First-principles data

When a sheet of GaSe is calculated with BLYP, the IP is 5.44 eV.
When W substituting for Nb in ordered Ta0.5Nb0.5C (P-6m2, No. 187) (1 in 8) is calculated with DFT-PBE, the substitution energy is 1.16 eV.